DFT results

| compound | symmetry | system | functional | remark | result |
|---|---|---|---|---|---|
| the reaction IrH* → Ir* + H* on Ir(111) | - | - | harmonic transition-state theory on optB88-vdW//rev-vdW-DF2 | the same calculation in rev-vdW-DF2 missed its lab check on barriers | log10(kf/s⁻¹) at 200 °C 8.9; log10(kf/s⁻¹) at 300 °C 9.7; log10(kf/s⁻¹) at 400 °C 10.2; common logarithm of the rate constant of the back reaction in s⁻¹ per site, at 300 °C and unit coverages 10.4 |
| bare Rh(111) surface | - | C atom (in C6H5CoO; bonded to H, 2 C and Co; one of 5 alike) of the adsorbed product of the step CoCp(CO)2 → Co(C5H5)(CO)* + CO*, coverage 1.01 per nm² | r2SCAN on r2SCAN+rVV10 geometries | the product may have lower forms | ground-state q_Bader(C) -0.10 e; spread of the C 1s initial-state shifts across like atoms (highest minus lowest) 0.10 eV |
| hydroxylated monoclinic ZrO2(-111), with 4.5 bridging OH per nm² | - | N atom (bonded to 2 C and Si, and to Zr of the surface) of intact adsorbed SiMe3(NMe2), coverage 0.75 per nm² | r2SCAN ΔSCF on r2SCAN+rVV10 geometries | its lab check passed, but had no case like this; a bond of the surface opens | N 1s BE (vs. E_vac of the adsorbate-free surface, one-point calibration to experiment) 403.55 eV |
| amorphous In-Ga-Zn oxide (In:Ga:Zn = 5:1:3) | - | In atom (with a share of the trapped electrons; neighbours O at 2.15, 2.17, 2.19 and 2.36 Å; nearest metal In at 3.11 Å; 3.06 Å from the defect) at interstitial H (charge -1; as a hydroxyl; nearest metals Zn at 2.4 Å, In at 2.6 Å, In at 2.7 Å, In at 2.7 Å and In at 2.8 Å) | r²SCAN | a learned potential made the glass; it may ionize in a larger cell; metals trap two of the electrons, and in HSE06 such forms are almost never as stable as charge +1 | gain ΔNs in sphere-integrated s-state occupation, referenced to the same atom in the defect-free system 0.10 |
| Si(CH3)2(OC(CF3)(CHC(CF3)(O))) adsorbate on the (0001) surface of ruthenium | - | - | rev-vdW-DF2 | - | longest O-C bond length in the adsorbate 1.42 Å; length of the longest C-C bond within the adsorbed species 1.53 Å; longest C-F bond length in the adsorbate 1.37 Å |
| a-SiO2 (4.1 OH/nm²) | - | HfI4 adsorbed on a full inhibitor layer of butylphosphonic acid (bound by BuPO3H2 + OH* → PC4H10O3* + H2O; 3.4 per nm²), 1.45 nm² cell, gas at 10 Pa | transition-state theory on optB88-vdW//r2SCAN+rVV10 | not checked against measurements; one patch of a glass that a learned potential made; the slab has a lower form; with estimated vibrations | log₁₀ of the equilibrium fractional surface coverage of the undissociated molecule at 250 °C, reactions excluded 0.0 |
| gas-phase reaction Sn(dmae)2 → Sn(dmae) + dmae | - | dmae: 2-dimethylaminoethoxo | a collision-limit estimate on CCSD(T)//PBE0-D3(BJ) | not checked against measurements | log₁₀ of the upper-bound high-pressure-limit rate coefficient in s⁻¹ at 200 °C -23.3; log₁₀ of the upper-bound high-pressure-limit rate coefficient in s⁻¹ at 300 °C -15.5; log₁₀ of the upper-bound high-pressure-limit rate coefficient in s⁻¹ at 400 °C -10.0 |
| gas-phase reaction e + SiHClI → SiHCl + I⁺ + 2e | - | - | r2SCAN-D4//ωB97X-D3(BJ) | not checked against measurements | thermochemical threshold Eth(0 K) 12.63 eV |
| gas-phase reaction Ti(CH3CH(CH3)O)4 → Ti(CH3CH(CH2)O)(CH3CH(CH3)O)2 + CH3CH(CH3)OH | - | - | PBE0-D3(BJ) | the same calculation in ωB97M-V missed its lab check on main-group barriers; the saddle lies below the separated products | enthalpy of activation at 298 K for a single step 192.6 kJ/mol; activation entropy at 298 K and 1 bar (one step) -27 J/(mol K) |
| wurtzite Al0.67Sc0.33N with B on 16.7% of the cation sites | - | (0001) film at -3% biaxial strain, one quasi-random Al24Sc16B8N48 cell | LDA | not checked against measurements | static dielectric constant perpendicular to c at fixed strain 11.75; static dielectric constant parallel to c at constant strain, ε∥^S 15.80 |
| In2O3 (amorphous) | - | In atom (bonded to 6 O; 2.76 Å from the defect) at an O vacancy holding two H (charge +2; as one H on metal and a hydroxyl; the missing O was bonded to 4 In; nearest metals In at 1.9 Å, In at 2.2 Å, In at 2.3 Å, In at 2.5 Å and In at 3.7 Å) | LAK on r2SCAN geometries | such values missed their lab check, which had only other elements; a learned potential made the glass; the sign means little, as η is near 1 | C_Q (e²qQ/h) of ¹¹⁵In -202 MHz |
| pristine Cu(111) | - | 1-octanethiol adsorbed, 1.48 nm² cell, gas at 10 Pa | transition-state theory on optB88-vdW//r2SCAN+rVV10 | not checked against measurements | log₁₀ of the equilibrium fractional surface coverage of the undissociated molecule at 250 °C, reactions excluded -1.1 |
| clean Si0.5Ge0.5(001)-2×1 | - | band of the Si-Si stretch of SiH3 bonded to Si (mixed with the motion of the slab's own bonds; one mode per cell) at the reacting site after the step SiH4(g) → SiH3* + H* (at the two atoms of one dimer (bare Si and bare Si)), 2.5 nm² cell | rev-vdW-DF2 | not checked against measurements; the product may have lower forms | IIR per cell (E ⊥ surface) 0.2 km/mol |
| ferroelectric LiNbO3 | R3c | Ru on Li's site | r2SCAN with HSE06 band edges | less sure for a partly filled d or f shell; an unsure finite-size correction; the host's gap is unsure | charge-state transition level (4+/3+) referenced to the VBM 2.29 eV; charge-state transition level (4+/3+) under the CBM 2.74 eV |
| the gas-phase dissociative ionization e⁻ + WF5(NH2) → WF4(NH2) + F⁺ + 2 e⁻ | - | - | PBE0-D3(BJ)//ωB97X-D3(BJ) | not checked against measurements | thermochemical threshold Eth(0 K) 21.73 eV |
| freestanding (101)-oriented Hf0.5Zr0.5O2 thin film 8 cation layers thick, cut from the ferroelectric orthorhombic Pca2_1 phase | - | polar axis c, Hf and Zr in alternate planes, with 3 H2O taken up on each face per 37 Å² cell | r2SCAN+rVV10 | not checked against measurements; it may have no barrier to the lower form; only metastable | ⟨d_bond⟩ in cation layer 7 from the P+ face 2.136 Å; ⟨d_bond⟩ in cation layer 8 from the P+ face 2.132 Å |
| amorphous InGaZnO4 generated with a cooling rate of 270 K/ps | - | O atom (bonded to 1 In and 2 Ga; 4.00 Å from the defect) at an O vacancy (charge 0; the missing O was bonded to 1 In, 1 Ga and 2 Zn; nearest metals Ga at 1.7 Å, In at 1.8 Å, Zn at 2.5 Å, Zn at 2.6 Å and Ga at 3.4 Å) | HSE06 on r2SCAN geometries | such values missed their lab check; a learned potential made the glass | ¹⁷O quadrupole coupling C_Q (eQV_zz/h) 5.48 MHz |
| P63mc 4H-SiC with 0.781% substitution of Si by Sb (3.8×10²⁰ cm⁻³) | - | periodic array of neutral dopants, site beside 4 C (hexagonal), at the undoped r2SCAN lattice, site symmetry 3m, no spin-orbit coupling | TASK on r2SCAN geometries | not checked against measurements; another form is close in energy, and other methods may prefer it | host-core-aligned shift of the valence band maximum (VBM) with doping -0.016 eV; valence-band-edge spectral weight after doping 100 %; Sb-projected weight of the valence-band edge 0.2 %; change in CBM energy due to doping, with the host atom cores as reference -0.047 eV; spectral weight PKm(k) of the conduction band edge state 97 %; percentage contribution of antimony to the conduction band minimum (CBM) 3.9 % |
| gas-phase reaction ZnMe(NiPr2) → ZnHMe + iPrN=CMe2 | - | - | PBE0-D3(BJ) | not checked against measurements | ΔH‡ (298 K), one step 160.6 kJ/mol; entropy of activation at 298 K and 1 bar (one step) -10 J/(mol K) |
| baddeleyite-type hafnia | - | In replacing Hf (In_Hf), charge +1, spin 1, about C1 symmetry, nucleus: O with 3 Hf at 2.04 to 2.16 Å, 2.65 Å from the atom with the most spin | r2SCAN on HSE06 geometries | a lower, rearranged state exists; in a test radical the isotropic part was over 25% off the all-electron value | ¹⁷O A_iso -9.55 MHz; ¹⁷O anisotropic hfi parameter (A∥ − a)/2 -9.49 MHz |
| amorphous SiOₓ with x = 1.75 (modelled as Si40O70) | - | reaction Si-Si + H2O → Si-OH + H-Si of one molecule with one Si-Si bond, at one 2.32 Å bond picked for a low transition state and as typical, with the attacked Si bonded to 3 O and 1 Si, and the leaving Si to 3 O and 1 Si at angles of 103°, 111° and 119° to the bond | rev-vdW-DF2 on r2SCAN+rVV10 geometries | barely checked against measurements; the glass is a bond-switching model; other bonds change too; probably about 0.2 eV too low, to judge by coupled cluster on molecules | transition state energy ETS (referenced to the free gas and pristine glass) 1.57 eV; ETS − E(lowest state of the molecule beside the bond) 1.99 eV |
| interstitial C at the coincidence interface of tetragonal MoSi2(110) with N-terminated WC-type TaN(0001) | - | most stable interstitial site, one solute atom per 0.71 nm², matched at 4:9 surface cells, rotated by 0.1°, TaN strained by 2.8% and 2.5% | r²SCAN | not checked against measurements; an idealized interface, with no sites tried inside the TaN | solute segregation energy from a bulk interstitial position in MoSi2 (negative for binding) -3.78 eV |
| wurtzite AlN:O with 6.25% anion-site substitution and 2.08% of cation sites vacant for charge compensation | - | (0001) film at -1% biaxial strain, Al47N45O3 cell | r2SCAN+rVV10 | - | volume per cation 20.40 Å^3; unit-cell c/a ratio 1.624; average internal parameter u 0.3796; mean in-plane stress (tensile positive) -4.9 GPa |
| bimolecular gas-phase exchange AlF3 + AlCl3 → AlClF2 + AlCl2F | - | - | collision-limit rate theory on PW6B95-D3(BJ)//ωB97X-D3(BJ) | not checked against measurements; no saddle was found, and the real rate may be far lower; the pair may be trapped as a complex | upper bound on log10(k∞/cm³ molecule⁻¹ s⁻¹) at 100 °C -9.5; upper bound on log10(k∞/cm³ molecule⁻¹ s⁻¹) at 200 °C -9.5; upper bound on log10(k∞/cm³ molecule⁻¹ s⁻¹) at 300 °C -9.5; upper bound on log10(k∞/cm³ molecule⁻¹ s⁻¹) at 400 °C -9.4 |
| h-BN | P63/mmc | Au on B's site | r2SCAN+rVV10 with HSE06 band edges | - | highest stable charge q 1 e; q_min (lowest stable charge state) -2 e |
| rutile-based superlattice of TiO2 and HfO2 layered parallel to the (001) plane | - | 2 and 2 cation planes in turn, stress-free, space group P-421m, the ideal rutile cell's axes a ≤ b, single domain at 0 K and fixed strain | LDA | the same calculation in r2SCAN+rVV10 missed its lab check; functionals give different space groups; undoped rutile TiO2 comes out much too soft | ⟨εs⟩ 100; out-of-plane εs 54.3; static dielectric constant along a 123; static dielectric tensor component εbb 123; static permittivity εc 54.3 |
| Co | P63/mmc | Sn on Co's site at the basal ⟨a⟩ edge dislocation, Burgers vector 1/3⟨11-20⟩, line along ⟨1-100⟩, glide plane (0001), one defect per 8.7 Å of line | RPBE | - | nearest-neighbor distance of Sn at the dislocation core 2.56 Å; Löwdin Q(Sn), core site -0.72 e; Hirshfeld μ(Sn), core site 0.10 Bohr magnetons; separation between the most favourable binding site and the centre of the dislocation core 3.1 Å; excess Voronoi volume of the lowest-energy site, evaluated in the undecorated dislocation core 6.3 % |
| CuAu-I GaAlAs2 | - | Ir replacing Al (Ir_Al), an ordered alloy | r²SCAN | this charge state isn't settled | closest iridium–arsenic distance, charge state 0 2.39 Å; off-centre displacement of the Ir atom at charge 0 0.21 Å; closest iridium–arsenic distance, charge state -1 2.42 Å; off-centre displacement of the Ir atom at charge -1 0.01 Å |
| MoBr adsorbed on Mo(110) | - | - | optB88-vdW//rev-vdW-DF2 | the same calculation in rev-vdW-DF2 missed its lab check; some starts fell apart, so it may be short-lived | formation energy referenced to solid Mo and gas-phase HBr and H2 -1.08 eV |
| cubic BAs | F-43m | Si on As's site, with the pure elements as reservoirs | HSE | not checked against measurements | formation energy (EF = Eg/2) 0.29 eV; most stable charge state with the Fermi level at midgap -1 e; E_form at the VBM (q = -1) 1.20 eV |
| α-Al2O3 | R-3c | Ga on Al's site next to interstitial H, charge +1, C1 symmetry, local vibrational mode: the 3rd highest of 3, a bend or wag of H across its bond to O | RPBE at r2SCAN's lattice | may lie within the host's longitudinal optical band | harmonic wavenumber ν̃ 910 cm⁻¹ |
| neutral loss of OH on electron ionization of gaseous SO2(OH) (products: SO2⁺ + OH + 2 e⁻) | - | - | ωB97M-V//ωB97X-D3(BJ) | not checked against measurements | thermochemical threshold Eth(0 K) 13.48 eV |